Calculations on shandite-type In2Ni3Se2 (at 4 GPa) with r2SCAN meta-GGA yield a density of states within about 0.2 eV of the Fermi energy of 0.490 states/eV per atom.